According to transition-state theory on r2SCAN+rVV10, the reaction Hf(NMe2)4 → HfC8H24N4(H)* (in which the surface's O-H bond parts, with what it took from the surface in brackets; Hf(NMe2)4 = tetrakis(dimethylamido)hafnium) at a full inhibitor layer of (dimethylamino)dimethyl(3,3,3-trifluoropropyl)silane (bound by SiMe2(C2H4CF3)(NMe2) + H* → SiC5H10F3* + C2H7N; 1.7 per nm²), less one molecule per cell, on a-HfO2 with an OH site density of 6.7 sites/nm² (surface cell area 1.19 nm², p = 10 Pa) (remark: not checked against measurements; one patch of a glass that a learned potential made; with estimated vibrations) has a log10 of the prefactor of the reaction from the adsorbed state in s⁻¹ (250 °C) of 9.9 and a log10 of the rate constant of the reaction from the adsorbed state in s⁻¹ (250 °C) of 8.3.

At the r2SCAN+rVV10 level, the reaction HfCl4 → HfCl3* + Cl* at a full inhibitor layer of (dimethylamino)trimethylsilane (bound by SiMe3(NMe2) → SiC3H9* + C2H6N*; 1.1 per nm²) on Ru(0001)-(2×2)-O (0.25 ML, hcp sites) (lateral cell area: 1.76 nm²) (remark: not checked against measurements) shows a transition-state energy (relative to the separated reactants) of -2.01 eV, an activation barrier (from the adsorbed state) of 0.27 eV, a shift of the transition-state energy by the inhibitor (inhibited less uninhibited surface, each at its best site) of 0.30 eV and a reaction energy (from the separated reactants to the adsorbed products) of -2.05 eV.

According to transition-state theory on r2SCAN+rVV10, the reaction HfCp(NMe2)3 → C11H22HfN3* + H* (by C-H scission; HfCp(NMe2)3 = (cyclopentadienyl)tris(dimethylamido)hafnium) at a full inhibitor layer of (dimethylamino)dimethyl(octyl)silane (bound by SiMe2(nOct)(NMe2) → SiC12H28N* + ½ H2; 1.3 per nm²) on bare (111) face of copper (surface cell area 1.48 nm², p = 10 Pa) (remark: not checked against measurements; a product has no bond to the surface, and might desorb; assumes that the H is carried off; the inhibitors move aside, over an unknown barrier; with estimated vibrations) has a log10 of the net rate per site in s⁻¹, ignoring competing reactions (150 °C) of -9.5, a log10 of the net rate per site in s⁻¹, ignoring competing reactions (250 °C) of -8.2 and a log10 of the net rate per site in s⁻¹, ignoring competing reactions (350 °C) of -7.3.

According to transition-state theory on ωB97M-V//r2SCAN+rVV10, the reaction C8H11O2Si* + H2O → C8H12O3Si + H* at a full inhibitor layer of trimethoxy(phenyl)silane (bound by SiPh(OMe)3 + H* → SiC8H11O2* + CH4O; 2.1 per nm²) on a-SiO2 with an OH site density of 4.1 sites/nm² (surface cell area 1.45 nm², p = 10 Pa) (remark: r2SCAN+rVV10 missed its lab check on layers' densities and losses; one patch of a glass that a learned potential made; the slab has a lower form) has a Arrhenius activation energy of desorption of the gaseous product (250 °C) of 1.01 eV and a log10 of the rate constant of desorption of the gaseous product in s⁻¹ (250 °C) of 9.3.